{"compound": "MoOCl₃ + SiH₂Cl₂ → MoO(SiHCl₂)Cl₂ + HCl (silylation, gas phase)", "method": "ωB97M-V//ωB97X-D3(BJ)", "remark": "not checked against measurements", "activation enthalpy at 298 K (from separated reactants, doublet path) [kJ/mol]": 112.9}
{"compound": "gas-phase ligand exchange Cu(dmap)2 + Al(CH3)3 → Cu(dmap)(CH3) + Al(dmap)(CH3)2", "system": "dmap: 1-dimethylamino-2-propoxide", "method": "PW6B95-D3(BJ)//ωB97X-D3(BJ)", "remark": "not checked against measurements; the saddle lies below the separated products", "activation enthalpy at 298 K (from separated reactants, doublet path) [kJ/mol]": -75.7}
{"compound": "gas-phase reaction MoH2Cp2 + Si(OCH3)(OSiH3)3 → MoH(CH3O)Cp2 + SiH(OSiH3)3", "system": "second reactant: a molecular model of a methoxy group; surface modeled: silica", "method": "ωB97M-V//ωB97X-D3(BJ)", "remark": "not checked against measurements", "activation enthalpy at 298 K (from separated reactants, singlet path) [kJ/mol]": 175.7}
{"compound": "protonolysis reaction Al(C₂H₅)₃ + CH₃C(O)OH → Al(CH₃C(O)O)(C₂H₅)₂ + C₂H₆ in the gas phase", "method": "ωB97M-V//ωB97X-D3(BJ)", "remark": "this method missed its lab check on activation energies", "activation enthalpy at 298 K (from separated reactants, singlet path) [kJ/mol]": -90.6}